Computed values

- Cs2LiCdBr5 [Cmc21]: r²SCAN+rVV10 distance between the nearest lithium and bromine atoms 2.43 angstrom, distance between the nearest cadmium and bromine atoms 2.66 angstrom, distance between the nearest cesium and bromine atoms 3.49 angstrom